Computed values

ruthenia (I41/amd) was studied in DFT (PBE) (remark: doubtful: it includes the strain energy of another functional's geometry), where its E − E_rutile equals 178.5 meV per atom.

Within DFT (PBE), pyrite-type germanium(IV) oxide is found to have an E − E_rutile of 220.7 meV per atom.

Within PW91, CaF2-type chromium(IV) oxide (remark: doubtful: it includes the strain energy of another functional's geometry) is found to have an E − E_rutile of 263.4 meV per atom.

Within MACE-MPA-0 (machine-learned potential), fluorite iridium(IV) oxide (Fm-3m) is found to have an E − E_rutile of 364.4 meV per atom.

Within DFT (PBE), magnesium difluoride (Imma) (Imma input geometry) is found to have an E − E_rutile of 94.14 meV per atom.

Within Buckingham (force field), TiO2 (P3121) is found to have an E − E_rutile of 517.9 meV per atom.

Within r2SCAN meta-GGA, cotunnite-type magnesium dihydride is found to have an E − E_rutile of 95.12 meV per atom.